Simulation summary

tetragonal BaO₂, +0.8% (100) biaxial strain / MACE-MPA-0 (machine-learned potential) / strain energy per atom 1.011 meV per atom / average in-plane normal stress (+ tensile, − compressive) 1.149 GPa
MgCdZn₂S₄ (space group P3m1), -3% strain along the [0001] axis, no transverse cell relaxation / PBEsol / mh* (harmonic average over directions) 0.479 mₑ / strain energy per atom 6.824 meV per atom / uniaxial stress (tension positive) -3.637 GPa
InBPSb (space group R3m) / r2SCAN / lowest q = 0 optical phonon frequency ν_opt (minus sign if imaginary) 68.28 cm-1
FePdNi2 (space group R3m), -3% uniaxial strain along [0001], other dimensions held / WC / near-Fermi-level density of states (DOS, window half-width ≈ 0.2 eV) 1.228 states/eV per atom / ⟨vF⟩ 2.535 10⁵ m/s / degree of spin polarisation around EF -71.50 % / largest local magnetic moment (spin contribution) 2.806 μ_B